Q: What does rev-vdW-DF2 give for an ordered monolayer of the alkyne C10H18 (R-C≡CH → RCC* + ½ H2, R = octyl) on bare Ag(111) substrate (3.97 molecules per nm², 2 per cell) (remark: this kind of calculation missed its lab check)?
A: The molecular layer thickness, taken as the vertical distance from the uncoated surface's top atom to the layer's top atom, H not counted is 9.3 Å.